Simulation summary

At the level of a mean-field microkinetic model on r²SCAN+rVV10//rev-vdW-DF2 (worse than guessing on published processes), thermal ALD of Ni on Ni(111) from Ni(Me-amd)2, then AlH3(N(CH3)3) (doses: 10 Pa for 2 s then 100 Pa for 10 s, with 5 s purges, Me-amd: N,N'-dimethylacetamidinate) (remark: this model missed its lab check; the model has no sink for the precursor's carbon, so any that stays limits growth; the cycles deposit an excess of the co-reactant's metal, off the film's composition, with solid AlN favoured; the co-reactant alone keeps depositing its own metal) shows a net Ni gain per ALD cycle at a substrate temperature of 400 °C of 2.3 atoms/nm².
At the level of a mean-field microkinetic model on optB88-vdW//rev-vdW-DF2 (worse than guessing on published processes), thermal ALD of NiSi2 on Si-terminated NiSi2(111) from Ni(EtCp)2, then SiH4, then H2 (doses: 10 Pa for 2 s then 100 Pa for 10 s then 100 Pa for 10 s, with 5 s purges) (remark: this model missed its lab check; growth from the precursor alone may be false; the model has no sink for the precursor's carbon, so any that stays limits growth; saturation is unsure, as dense layers rebuild the surface; no growth of NiSi2; that may be false, as this functional puts deposition too far uphill; not yet steady; deposition starts late, within 200 more cycles) shows a net Ni gain per ALD cycle at a substrate temperature of 100 °C of 0.040 atoms/nm² and a net Si gain per ALD cycle at a substrate temperature of 100 °C of 0.00 atoms/nm².
At the level of a mean-field microkinetic model on RPBE//rev-vdW-DF2 (worse than guessing on published processes), thermal ALD of NiSi on Ni/Si-terminated NiSi(010) (axes b < a < c) from Ni(Me-amd)2, then SiHCl3, then H2 (doses: 10 Pa for 2 s then 100 Pa for 10 s then 100 Pa for 10 s, with 5 s purges, Me-amd: N,N'-dimethylacetamidinate) (remark: this model missed its lab check; may include a sideways shift of the top layer, which this method favours; growth from the precursor alone may be false; the precursor already loosens a ligand as it lands; the model has no sink for the precursor's carbon, so any that stays limits growth; saturation is unsure, as dense layers rebuild the surface; unlimited, CVD-like growth from an endless supply of gas, off the film's composition, with solid C favoured) shows a net Ni gain per ALD cycle at a substrate temperature of 200 °C of 2.7 atoms/nm², a net Si gain per ALD cycle at a substrate temperature of 200 °C of 0.00 atoms/nm², a net Ni gain per ALD cycle at a substrate temperature of 300 °C of 270 atoms/nm², a net Si gain per ALD cycle at a substrate temperature of 300 °C of 0.0068 atoms/nm², a net Ni gain per ALD cycle at a substrate temperature of 400 °C of 8000 atoms/nm² and a net Si gain per ALD cycle at a substrate temperature of 400 °C of 0.24 atoms/nm².